DFT results

We ran r2SCAN on Hf3Pd3Al2 (space group P63/mcm) and found that its ρλ product along the least favorable axis is 30.1 ×10⁻¹⁶ Ω m².

When Fe1 Pt12 Rh3 (space group P4/mmm, no. 123) is calculated with r2SCAN, the calculated electronic band gap is 0.0 eV.